DFT results

| Formula | Symmetry | System | Method | Remark | Result |
|---|---|---|---|---|---|
| O on N's site in a stack of amorphous HfO2 between TiN(001) electrodes | - | in the electrode's outer plane at interface 1, at a site bonded to 5 Ti, 8.6×10¹³ per cm² | PBEsol | one site in one model | Bader charge of the O atom -1.33 e |
| oxygen interstitial in an tungsten(110)/amorphous Al2O3/tungsten(110) stack | - | 3.5 Å inside the electrode from interface 1, 8.8×10¹³ per cm² | HSE06 | one site in one model; unstable Bader basins | Bader charge of the O atom -1.37 e |
| Al3N4Y | Cm | substitutional O impurity at the N site (O_N), an ordered alloy, on the 2a site with 2 Al + 2 Y neighbours at a mean 1.99 Å | r2SCAN | - | Bader charge of the O atom (defect charge +1) -1.63 e |
| t-tellurium | - | O on a lattice site (O_Te) | r2SCAN+rVV10 | - | Bader charge of the O atom (defect charge 0) -1.10 e; Bader charge of the O atom (defect charge -2) -1.11 e |